Formula & Case & Theory & Remark & Reflected Xe kinetic energy [eV] & Final-to-initial energy ratio of scattered Xe [%] & Outgoing angle of the reflected xenon atom with respect to the surface normal [deg] & Deflection angle of the reflected Xe from its incoming direction [deg] \\
\hline
clean (111)-oriented platinum surface & one impact of a neutral 4 eV Xe atom, incident at 45° from the normal, on a line that passes 1.53 Å from Pt at the top and 1.54 Å from Pt at the top, slab at 0 K & r²SCAN molecular dynamics & not checked against measurements; one trajectory, not a mean & 2.44 & 61.0 & 58 & 78 \\